Simulation summary

WMo$_{2}$VTe$_{8}$ in P3m1, no. 156, neutral Te vacancy ($\mathrm{Vac_{Te}}$) (site 4 of 8), 36-atom cell by LDA (remark: doubtful: the moment doesn't fit the electron count, so bands are partly filled on this k-mesh) → total magnetization of the cell 3.613 μ_B, largest local magnetic moment (spin contribution) 0.847 μ_B
trigonal K$_{2}$GeF$_{6}$, neutral K vacancy (VK), 27-atom cell by PBEsol → total magnetization of the cell 1 μ_B, largest local magnetic moment (spin contribution) 0.062 μ_B
Si$_{2}$CGe in Fmm2, no. 42, (110) facet, 4.9 Å film by r2SCAN → mean NN distance 1.887 Å, film thickness (nucleus to nucleus) 4.944 Å, minimum nearest-neighbour distance 1.803 Å
Li$_{3}$MnPt$_{4}$Sn$_{4}$ in P$\bar{4}$3m, no. 215 by r2SCAN (remark: not the ground state) → theoretical E$_{gap}$ 0.00 eV